Calculated properties

Calculations on the etch step Cl2(g) → Cl (held as an anion, near the surface but with no covalent bond to it) + Cl (on a further Si and a further Si), with the surface's Si-Si parted (the first reaction of Cl2 near the Ge-Si back bond of (*Si)2(*SiCl)GeCl; Ge in place of the reacting Si atom) on Si(100)-(2×1), with one Cl on each dimer atom (1.18 nm² cell) with transition-state theory on HSE06-D3(BJ)//r2SCAN+rVV10 (remark: r2SCAN+rVV10 missed its lab check on barriers; another bond may react more easily) yield a log10 of the rate of crossing the barrier in s⁻¹ (from the gas at 1 Torr, per free site, 25 °C) of -12.0, a log10 of the rate of crossing the barrier in s⁻¹ (from the gas at 1 Torr, per free site, 250 °C) of -5.9, a log10 of the rate of crossing the barrier in s⁻¹ (from the gas at 1 Torr, per free site, 600 °C) of -2.6, a log10 of the rate constant of crossing the barrier in s⁻¹ (from the adsorbed state, 25 °C) of -5.3 and a log10 of the rate constant of crossing the barrier in s⁻¹ (from the adsorbed state, 250 °C) of 1.8.

With transition-state theory on HSE06-D3(BJ)//r2SCAN+rVV10, we obtain for the reaction O-Ru(EtCp)* + H2O → O-Ru(OH)* + EtCpH (co-reactant's ligand exchange; following O-H* + Ru(EtCp)(dmpd) → O-Ru(EtCp)* + Hdmpd; the grafted Ru is bonded to one O and one OH of the surface; dmpd = 2,4-dimethylpentadienyl) on α-cristobalite SiO2(101) with 4.9 single Si-OH groups per nm² (A = 1.63 nm² per surface cell) (remark: r2SCAN+rVV10 missed its lab check on barriers; a lower path may exist; a spin crossing wasn't calculated; the products lie above the transition state) a log10 of the rate of crossing the barrier in s⁻¹ (from the gas at 1 Torr, per free site, 100 °C) of -3.4, a log10 of the rate of crossing the barrier in s⁻¹ (from the gas at 1 Torr, per free site, 200 °C) of -2.5, a log10 of the rate of crossing the barrier in s⁻¹ (from the gas at 1 Torr, per free site, 300 °C) of -1.9, a log10 of the rate of crossing the barrier in s⁻¹ (from the gas at 1 Torr, per free site, 400 °C) of -1.5, a log10 of the rate constant of crossing the barrier in s⁻¹ (from the adsorbed state, 100 °C) of -3.0 and a log10 of the rate constant of crossing the barrier in s⁻¹ (from the adsorbed state, 200 °C) of 0.1.